Computed values

Ba2MnO3 (space group #164), at a pressure of 4 GPa / DFT-HSE06 / lattice constant c 8.852 Å / crystal density 6.337 g/cc / average nearest-neighbour interatomic distance 2.503 Å / minimum first-shell distance around O 2.358 Å / longest O–X distance (X = first-shell neighbor) 2.662 Å / volumetric strain -3.952 %